DFT results

When orthorhombic ordered TiSn0.5Ge0.5O4 (space group Immm) is calculated with DFT-PBEsol, the speed of sound (shear waves, polycrystal) is 4.391 km s⁻¹ and the Debye temperature from elastic constants is 663.9 K.
We ran SevenNet-0 (machine-learned potential) on rhombohedral ordered Hf0.5Zr0.5Mo0.5W1.5 (space group R3m) and found that its speed of sound (shear waves, polycrystal) is 1.805 km s⁻¹ and its Debye temperature from elastic constants is 229.7 K.